First-principles data

We ran DFT (r2SCAN) on Sr₃Ge₂Sb₄ (P2₁/c) and found that its r2SCAN electronic dielectric constant is 11.63.